individual F atom on the (110) surface of Ag
functional: GGA-PBEsol
remark: the same calculation in r2SCAN+rVV10 missed its lab check on barriers
activation energy for adatom hopping along the easiest direction: 0.095 eV

adsorbed Ni monomer on Ta(110) stretched biaxially by 1.5%
functional: GGA-PBEsol
remark: not checked against measurements
activation energy for adatom hopping along the easiest direction: 0.531 eV

single Ti atom adsorbed on Cu(100) at a biaxial strain of −1.5%
functional: GGA-PBEsol
remark: not checked against measurements
activation energy for adatom hopping along the easiest direction: 0.529 eV

adsorbed Pt monomer on Mo(110) stretched biaxially by 1.5%
functional: GGA-PBEsol
remark: not checked against measurements
activation energy for adatom hopping along the easiest direction: 0.579 eV